DFT results

| crystal | system | theory | remark | binding energy Eb of the germanium 3d5/2 level with respect to the vacuum level on a scale anchored to one measured peak [eV] | Ge 3d5/2 relative binding energy (substrate line set to zero) [eV] |
|---|---|---|---|---|---|
| Si0.5Ge0.5(100)-(2×1), with one Cl on each dimer atom | surface Ge atom (bonded to Cl, 2 Ge and Si; 2.0 Å below the surface's top heavy atom) | HSE06 ΔSCF on r2SCAN+rVV10 geometries | one random arrangement of the alloy; a 3p hole stands in for the 3d one | 35.67 | 0.56 |